First-principles data

chalcopyrite copper aluminum disulfide, (110) slab, film thickness 7.4 Å by LDA => ionization potential (IP) 5.62 eV
ZrP2 (zirconium diphosphide) in #62, (010) slab, film thickness 5.3 Å by optB88-vdW => ionization potential (IP) 4.15 eV
NaZnAs in #129, (100) slab, film thickness 10.3 Å by PBE+D3(BJ) => ionization potential (IP) 3.66 eV
GeSb2Se4 in #160, 2D slab, layer number N = 1 by HSE06 (remark: doubtful) => ionization potential (IP) 4.97 eV
Si (silicon), (001) slab, film thickness: 5.4 Å, termination: H by HSE06 => ionization potential (IP) 5.87 eV
SiGe in #119, (100) slab, film thickness: 7.8 Å, termination: H by PBE => ionization potential (IP) 4.56 eV
zincblende aluminum phosphide, (110) slab, film thickness 9.7 Å by PBEsol+D3(BJ) => ionization potential (IP) 5.93 eV
AlBN2 in #156, (11-20) slab, film thickness 7.1 Å by PBEsol+D3(BJ) => ionization potential (IP) 5.02 eV
In3GaTe4 in #121, (100) slab, film thickness 8.3 Å by LDA => ionization potential (IP) 5.12 eV
Al2PAs in #31, (110) slab, film thickness 13.6 Å by PW91 => ionization potential (IP) 5.51 eV
ZrTiSn2S8, 2D slab by r²SCAN+rVV10 => ionization potential (IP) 6.81 eV
chalcopyrite CuTlSe2, (110) slab, film thickness 6.2 Å by r2SCAN => ionization potential (IP) 5.08 eV
Li2HCl in #166, (11-20) slab, film thickness 11.6 Å by PW91 => ionization potential (IP) 5.44 eV
Sc5InN6 in C2/m, (100) surface, 14.3 Å film by PBE => ionization potential (IP) 3.04 eV
GeCrTe3 in #148, 2D slab, 2-layer by HSE06 => ionization potential (IP) 5.22 eV
Al2Ga2P2AsSb in Cm, (010) surface, 10.0 Å film by PBEsol => ionization potential (IP) 5.10 eV
CsNaAu2 in #123, (110) slab, film thickness 5.6 Å by PBEsol => ionization potential (IP) 3.08 eV
SnSi3 in #156, (11-20) slab, film thickness: 6.1 Å, termination: H by r2SCAN => ionization potential (IP) 5.29 eV
Si2GeSn in #160, (11-20) slab, film thickness: 8.2 Å, termination: H by PBE => ionization potential (IP) 4.61 eV
NaCl-type cesium iodide, (001) slab, film thickness 15.3 Å by LDA => ionization potential (IP) 5.38 eV [expt.: CsI (Pm-3m): ionisation energy 6.4 eV (photoemission threshold)]
alpha-quartz silica, (0001) slab, film thickness 9.2 Å by BLYP => ionization potential (IP) 8.25 eV [expt.: SiO2 (amorphous): ionisation energy 9.4 eV]
CoCl2 (cobalt chloride) in #164, 2D slab, layer number N = 1 by revPBE => ionization potential (IP) 5.82 eV
Li2ClI in #166, (11-20) slab, film thickness 8.0 Å by RPBE => ionization potential (IP) 5.79 eV
TiSe2 (titanium diselenide), point defect Hf_{Ti} in a sheet, 1/12 substitution by RPBE => ionization potential (IP) 5.25 eV